DFT results

Q: What does ωB97M-V/SMD//B3LYP-D4 give for the aqueous-phase water attack that breaks the Si-O bond of the Si oxynitride model cluster Si(NH₂)₃-OSiH₃ (3 additional explicit water molecules, pure water, associative mechanism) (remark: this method missed its lab check; in ωB97M-V/SMD it lies below a neighboring minimum, so is no barrier from that side)?
A: The G_rel of the 2nd TS (2 H transfers, T = 25 °C, zero at isolated reactants) is 68.8 kJ mol⁻¹.

Task: estimate the optB88-vdW//rev-vdW-DF2 result for NH-covered Si-terminated ZrSi₂(021) (c < a < b setting) (0.92 nm² surface supercell) (remark: not checked against measurements; the surface itself rearranges).
Answer: average formation energy per adsorbate with respect to NH₃ and H₂ gases, 8.7 adsorbates/nm² -0.71 eV, average formation energy per adsorbate with respect to NH₃ and H₂ gases, 10.9 adsorbates/nm² -0.66 eV and average formation energy per adsorbate with respect to NH₃ and H₂ gases, 13.1 adsorbates/nm² -0.57 eV

Task: estimate the r²SCAN+rVV10 result for the reaction CH3* → CH2* + H* (decomposition of an adsorbed fragment; the group's H moves to a surface C atom that is bonded to its site) at the two atoms of one dimer (C-CH3 and bare C) on otherwise H-covered diamond(001)-2×1 (surface cell area 1.01 nm²).
Answer: product-state bond length of the newly formed H–C bond 1.09 Å

Q: What does HSE06 on r²SCAN geometries give for an In atom (bonded to 6 O; 3.92 Å from the defect) at an O vacancy holding one H (charge -1; as H on metal; the missing O was bonded to 3 In; nearest metals In at 1.9 Å, In at 2.0 Å, In at 2.4 Å, In at 2.7 Å and Zn at 4.0 Å) in amorphous In-Zn oxide (In:Zn = 5:1) (remark: such values missed their lab check, which had only other elements; a learned potential made the glass; the structure isn't a minimum in HSE06; it may ionize in a larger cell; metals trap two of the electrons, and in HSE06 such forms are almost never as stable as charge +1)?
A: The indium-115 quadrupolar coupling C_Q is 147 MHz.

Q: What does HSE06 give for Ti in an interstitial position in monoclinic boron carbide [Cm] (remark: a lower state may be missing; this method missed its lab check on levels)?
A: The 0–0 transition energy for hole capture starting from charge state 0 is 1.94 eV, the E_rel (h⁺ capture at q = 0) is 0.73 eV, the average phonon energy ⟨ħω⟩ for hole trapping at a defect of charge 0 is 61 meV, the classical energy barrier for hole capture by multiphonon emission at charge 0 is 0.51 eV, the PL peak position for radiative hole capture by the 0 charge state is 1.21 eV and the emission FWHM at 300 K for hole capture in charge state 0 is 0.54 eV.

Q: What does HSE06 ΔSCF on r²SCAN geometries give for a Ga atom (with a share of the trapped electrons; neighbours O at 1.84, 1.87 and 1.99 Å; nearest metal Ga at 2.57 Å; 1.45 Å from the defect) at an O vacancy (charge 0; the missing O was bonded to 2 Ga and 1 Zn; nearest metals Ga at 1.4 Å, Ga at 1.6 Å, Zn at 2.2 Å, Ga at 3.3 Å and In at 3.3 Å) in reduced-density amorphous InGaZnO₄ (ρ = 5.24 g cm⁻³) (remark: not checked against measurements; a learned potential made the glass)?
A: The XPS chemical shift ΔEb of the Ga 2p level relative to its mean in the defect-free film is -0.24 eV.

Task: estimate the r²SCAN on r²SCAN+rVV10 geometries result for intact adsorbed SiMe3Cl on fluorinated monoclinic HfO₂(1̄11) surface (18.3 F/nm²) (adsorbed at an areal density of 0.76/nm²) (remark: the surface is metastable, as it has a lower form; a bond of the surface opens).
Answer: ΔVL on adsorption with respect to the adsorbate-free substrate -1.41 eV

Task: estimate the RPBE//r²SCAN+rVV10 result for the etch step (*Si)2(*SiH)GeH + H2O(g) → (*Si)2GeH(OH) + *SiH2 (H2O breaking the Ge-Si dimer bond) on (100)-(2×1) Si₀.₅Ge₀.₅ with one H on each dimer atom (Ge site, starting bonds (Å): H 1.54, Si 2.40, Si 2.41, Si 2.44, cell 1.22 nm²) (remark: r2SCAN+rVV10 missed its lab check on barriers; one random arrangement of the alloy).
Answer: Ea from the adsorbed state 1.48 eV, apparent activation barrier relative to the separated reactants 1.57 eV, transition-state energy relative to the final state, ETS − EFS 1.15 eV and overall barrier (largest rise from any state to a later one) 1.57 eV

Task: estimate the ωB97X-D3(BJ) result for gaseous MoCl5(AsH3)⁺ (triplet, in loosely held pieces, cation of: (arsine)pentachloromolybdenum).
Answer: d_min(Mo–Cl) 2.194 Å and Mo–As distance 4.319 Å

Task: estimate the transition-state theory on rev-vdW-DF2//r²SCAN+rVV10 result for the reaction SiH2Cl2(g) → SiH2Cl* + Cl* (dissociative adsorption) at two neighbouring top atoms (bare C and bare C) on 4H-SiC(0001̄), otherwise H-terminated (surface cell area 0.98 nm²) (remark: r2SCAN+rVV10 missed its lab check on barriers; a barrierless path may exist; a spin crossing wasn't calculated; its electronic state is in doubt).
Answer: log10 r (r in s⁻¹ per free site), from the gas phase at 1 Torr and 1100 °C 2.7, log10 r (r in s⁻¹ per free site), from the gas phase at 1 Torr and 1350 °C 2.7 and log10 r (r in s⁻¹ per free site), from the gas phase at 1 Torr and 1600 °C 2.8

Task: estimate the PBEsol (partly with r²SCAN force constants) + T-matrix and Boltzmann transport result for O at a substitutional site in diamond-cubic germanium (charge state -2, off-site O (interstitial–vacancy-like), free-carrier scattering neglected, defect concentration 1×10²⁰ cm⁻³) (remark: the same calculation in r2SCAN missed its lab check on dopants that give free carriers; rough, as its electronic state depends on the k-points; the host's gap nearly or wholly closes in this functional; rough, as it relaxed to another structure than r2SCAN's; that move may be an artifact of one k-point; rough, as its distortion may be an artifact of one k-point).
Answer: average phonon-defect scattering rate at 0.5 THz 0.76 ns⁻¹, average phonon-defect scattering rate at 1 THz 100 ns⁻¹, average phonon-defect scattering rate at 1.5 THz 67 ns⁻¹, average phonon-defect scattering rate at 2 THz 110 ns⁻¹, average phonon-defect scattering rate at 3 THz 91 ns⁻¹ and average phonon-defect scattering rate at 4 THz 52 ns⁻¹

Q: What does optB86b-vdW on r²SCAN geometries give for Ti in solid solution in orthorhombic molybdenum mononitride [Pnma] (chemical-potential range limited by precipitation of the pure elements or by vacancies forming spontaneously, without other compounds as competing phases) (remark: the same calculation in r2SCAN missed its lab check; the perfect host can distort, which makes this less sure; this route is in doubt)?
A: The Q (V_Mo mechanism, equilibrium, Mo-rich, from the most stable site) is 3.94 eV and the Q (V_Mo mechanism, equilibrium, N-rich, from the most stable site) is 2.87 eV.